Simulation summary

With r2SCAN molecular dynamics, we obtain for one impact of a neutral 5 eV H atom on rearranged form of bare β-Si3N4(0001) (incident along the normal, aimed at a point 0.1 Å from the highest Si atom, on a line that passes 0.10 Å from Si 0.6 Å below the top and 1.66 Å from N at the top, slab at 0 K, depths below the host's highest atom, negative above it) (remark: one trajectory, not a mean) a depth of the incident particle at 0.3 fs of -2.46 angstrom, a depth of the incident particle at 2.3 fs of -1.83 angstrom, a depth of the incident particle at 4.3 fs of -1.20 angstrom, a depth of the incident particle at 6.4 fs of -0.58 angstrom, a depth of the incident particle at 7.6 fs of -0.40 angstrom and a depth of the incident particle at 10.1 fs of -0.88 angstrom.